Crystal & Case & Theory & Remark & Result \\
\hline
reaction SiCl(NH₂)₃(g) → SiCl(NH₂)₂(g) + NH₂(g) & - & B2GP-PLYP-D3(BJ)//ωB97X-D3(BJ) & not checked against measurements & 0 K bond dissociation energy 4.71 eV \\
reaction Sc(Cp)* → Sc* + (Cp)* on Al/Sc-terminated Al3Sc(111) & - & optB88-vdW//rev-vdW-DF2 & this method puts whole depositions too far uphill & reaction energy for separately adsorbed reactants and products 1.25 eV \\
clean (111) surface of copper in comparison with amorphous SiO₂ bearing 4.1 OH per square nanometer & initial uptake of bis(cyclopentadienyl)cobalt after the inhibitor aniline (100 Pa; a layer with a one-molecule gap in each cell wherever it stays), p_precursor = 10 Pa & transition-state theory on optB88-vdW//r²SCAN+rVV10 (no better than guessing on published processes) & r2SCAN+rVV10 missed its lab check on sticking probabilities; first steps on ideal surfaces, not a film's selectivity; one patch of a glass that a learned potential made; the slab has a lower form; this approach missed its lab check on selectivity; uptake on Cu(111) is rough & decadic logarithm of the uptake rate ratio r(Cu(111))/r(SiO₂) at 150 °C 2.2; decadic logarithm of the uptake rate ratio r(Cu(111))/r(SiO₂) at 250 °C 0.6; decadic logarithm of the uptake rate ratio r(Cu(111))/r(SiO₂) at 350 °C -0.5 \\
(100) crystal plane of beta-phase ZrF₄, as a surface & 1.54 nm² surface cell & HSE06-D3(BJ)//r²SCAN+rVV10 & - & valence band maximum of the slab relative to vacuum -11.98 eV; conduction band edge position of the slab vs. vacuum -4.92 eV \\